Calculated properties

With transition-state theory on optB88-vdW//r²SCAN+rVV10, we obtain for the reaction [C2H3O2]* + CoCp(CO)2 → [C2H3O2]Co(C5H5)(CO)* + CO (CoCp(CO)2 = dicarbonyl(cyclopentadienyl)cobalt) at a full inhibitor layer of acetic acid (bound by AcOH + OH* → C2H3O2* + H2O; 3.4 per nm²), less one molecule per cell, on amorphous SiO2 with 4.1 OH per nm² (1.45 nm² cell, gas at 10 Pa) (remark: not checked against measurements; a structure isn't fully relaxed; one patch of a glass that a learned potential made; the slab has a lower form; with estimated vibrations) an Ea,des of the gaseous product at 250 °C (Arrhenius) of 0.30 eV and a log10 of the desorption rate constant of the gaseous product in s⁻¹ at 250 °C of 11.9.
With r²SCAN+rVV10, we obtain for tetrakis(dimethylamido)hafnium adsorbed on a full inhibitor layer of butanethiol (bound by BuSH + OH* → C4H9S* + H2O; 4.1 per nm²) on amorphous MoO3 with 4.1 OH per nm² (a model of molybdenum's native oxide) (1.46 nm² cell) (remark: not checked against measurements; one patch of a glass that a learned potential made) an adsorption energy of the intact molecule, negative when bound of -0.95 eV.